Compound	Space group	Theory	Result
Nb4RuIr3	Pmmm	r²SCAN	Bader partial charge averaged over Nb sites 1.19 e; Bader partial charge averaged over Ru sites -0.80 e; Bader partial charge averaged over Ir sites -1.33 e
Ni5Cu6Zn	Cmmm	r²SCAN	Bader partial charge averaged over Ni sites -0.05 e; Bader partial charge averaged over Cu sites -0.01 e; Bader partial charge averaged over Zn sites 0.32 e
Am3NbO6	P2_1/c	r²SCAN	Bader partial charge averaged over Am sites 1.76 e; Bader partial charge averaged over Nb sites 2.74 e; Bader partial charge averaged over O sites -1.34 e
Rb3Ce3NpS8	R-3m	r2SCAN+rVV10	Bader partial charge averaged over Rb sites 0.81 e; Bader partial charge averaged over Ce sites 1.90 e; Bader partial charge averaged over Np sites 2.04 e; Bader partial charge averaged over S sites -1.27 e
Zr4TiCo	P4/mcc	r²SCAN	Bader partial charge averaged over Zr sites 0.64 e; Bader partial charge averaged over Ti sites -0.65 e; Bader partial charge averaged over Co sites -1.91 e
Sn5PSe4	I4/mmm	r2SCAN+rVV10	Bader partial charge averaged over Sn sites 0.90 e; Bader partial charge averaged over P sites -0.96 e; Bader partial charge averaged over Se sites -0.89 e
SrRuP	P4/nmm	r2SCAN+rVV10	Bader partial charge averaged over Sr sites 1.04 e; Bader partial charge averaged over Ru sites -0.20 e; Bader partial charge averaged over P sites -0.82 e
TlInCl2	Amm2	r2SCAN+rVV10	Bader partial charge averaged over Tl sites 0.69 e; Bader partial charge averaged over In sites 0.77 e; Bader partial charge averaged over Cl sites -0.73 e
Ga2SbTe4Cl7	P2_1/c	r2SCAN+rVV10	Bader partial charge averaged over Ga sites 1.64 e; Bader partial charge averaged over Sb sites 0.64 e; Bader partial charge averaged over Te sites 0.06 e; Bader partial charge averaged over Cl sites -0.60 e
Cu2TiS4	Imma	r²SCAN	Bader partial charge averaged over Cu sites 0.69 e; Bader partial charge averaged over Ti sites 1.85 e; Bader partial charge averaged over S sites -0.81 e
Ca3Y3Sn4	Amm2	r²SCAN	Bader partial charge averaged over Ca sites 1.29 e; Bader partial charge averaged over Y sites 1.24 e; Bader partial charge averaged over Sn sites -1.90 e
ZrCrSi	I4/mmm	r²SCAN	Bader partial charge averaged over Zr sites 1.37 e; Bader partial charge averaged over Cr sites 0.34 e; Bader partial charge averaged over Si sites -1.70 e
CaLa5Sb6	C2/m	r2SCAN+rVV10	Bader partial charge averaged over Ca sites 1.43 e; Bader partial charge averaged over La sites 1.59 e; Bader partial charge averaged over Sb sites -1.57 e
ScNiAuZn	F-43m	r²SCAN	Bader partial charge averaged over Sc sites 1.61 e; Bader partial charge averaged over Ni sites -0.54 e; Bader partial charge averaged over Au sites -1.28 e; Bader partial charge averaged over Zn sites 0.21 e
Y2HfTaN4	P2/m	r²SCAN	Bader partial charge averaged over Y sites 1.77 e; Bader partial charge averaged over Hf sites 2.17 e; Bader partial charge averaged over Ta sites 2.10 e; Bader partial charge averaged over N sites -1.95 e
Ta2S8I	I422	r2SCAN+rVV10	Bader partial charge averaged over Ta sites 1.96 e; Bader partial charge averaged over S sites -0.45 e; Bader partial charge averaged over I sites -0.33 e
Cs3HgCl5	Pnma	r2SCAN+rVV10	Bader partial charge averaged over Cs sites 0.87 e; Bader partial charge averaged over Hg sites 0.84 e; Bader partial charge averaged over Cl sites -0.69 e
Mg6Pd2In	Immm	r²SCAN	Bader partial charge averaged over Mg sites 1.41 e; Bader partial charge averaged over Pd sites -2.98 e; Bader partial charge averaged over In sites -2.47 e
Ho2Ti2O7 pyrochlore	-	r²SCAN	Bader partial charge averaged over Ho sites 2.23 e; Bader partial charge averaged over Ti sites 2.39 e; Bader partial charge averaged over O sites -1.32 e
C14H6Br4F4I2N6	P-1	r2SCAN+rVV10	Bader partial charge averaged over C sites 0.57 e; Bader partial charge averaged over H sites 0.36 e; Bader partial charge averaged over N sites -1.30 e; Bader partial charge averaged over I sites 0.30 e; Bader partial charge averaged over Br sites -0.05 e; Bader partial charge averaged over F sites -0.69 e
L21 ScNi2Al	-	r²SCAN	Bader partial charge averaged over Sc sites 1.51 e; Bader partial charge averaged over Ni sites -1.38 e; Bader partial charge averaged over Al sites 1.24 e
KAl(BH4)4	Fddd	r²SCAN	Bader partial charge averaged over K sites 0.89 e; Bader partial charge averaged over Al sites 2.46 e; Bader partial charge averaged over B sites 1.80 e; Bader partial charge averaged over H sites -0.66 e
Rb2AgBrCl3	Amm2	r2SCAN+rVV10	Bader partial charge averaged over Rb sites 0.86 e; Bader partial charge averaged over Ag sites 0.72 e; Bader partial charge averaged over Br sites -0.54 e; Bader partial charge averaged over Cl sites -0.63 e
Ca2FePt2	Immm	r²SCAN	Bader partial charge averaged over Ca sites 1.37 e; Bader partial charge averaged over Fe sites 0.24 e; Bader partial charge averaged over Pt sites -1.49 e
Sr2Sn2Bi	P4/mbm	r2SCAN+rVV10	Bader partial charge averaged over Sr sites 1.35 e; Bader partial charge averaged over Sn sites -1.06 e; Bader partial charge averaged over Bi sites -0.59 e
Ca3Ag2Sn	P-3m1	r²SCAN	Bader partial charge averaged over Ca sites 1.34 e; Bader partial charge averaged over Ag sites -1.14 e; Bader partial charge averaged over Sn sites -1.75 e
SrPtP	P2_13	r²SCAN	Bader partial charge averaged over Sr sites 1.41 e; Bader partial charge averaged over Pt sites -0.89 e; Bader partial charge averaged over P sites -0.52 e
Cs4K3BaCl8	R-3m	r2SCAN+rVV10	Bader partial charge averaged over Cs sites 0.77 e; Bader partial charge averaged over K sites 0.84 e; Bader partial charge averaged over Ba sites 1.48 e; Bader partial charge averaged over Cl sites -0.88 e
Ag2BeGeS4	I-4	r²SCAN	Bader partial charge averaged over Ag sites 0.45 e; Bader partial charge averaged over Be sites 1.68 e; Bader partial charge averaged over Ge sites 1.43 e; Bader partial charge averaged over S sites -1.00 e
Dy3S4	I-43d	r²SCAN	Bader partial charge averaged over Dy sites 1.85 e; Bader partial charge averaged over S sites -1.39 e
Ca3Ni4Cu4	I-43m	r²SCAN	Bader partial charge averaged over Ca sites 1.37 e; Bader partial charge averaged over Ni sites -0.44 e; Bader partial charge averaged over Cu sites -0.59 e
NaInThCl6	P-31c	r2SCAN+rVV10	Bader partial charge averaged over Na sites 0.88 e; Bader partial charge averaged over In sites 0.85 e; Bader partial charge averaged over Th sites 2.62 e; Bader partial charge averaged over Cl sites -0.73 e